First-principles data

| Crystal | Case | Functional | Nearest-neighbour Cl–W spacing (minimum) [angstrom] | net Bader charge of the Cl solute atom [e] | Dilation normal to the GB plane relative to the clean GB [angstrom] |
|---|---|---|---|---|---|
| Cl at the Σ3 (112)[11̄0] symmetric tilt grain boundary (coherent twin) in bcc W | substitutional at W site, 2.71 solute atoms/nm² | DFT (r2SCAN) | 2.39 | -0.80 | 0.02 |